Simulation summary

Within r2SCAN meta-GGA, orthorhombic palladium monosilicide is found to have a ρ(300 K) of 14.9 uOhm cm. Experimentally, PdSi (Pnma) has a resistivity of 20 μΩ cm.

Within r2SCAN meta-GGA, intermetallic Ta6AuIn in #210 is found to have a bulk elastic modulus of 196 GPa.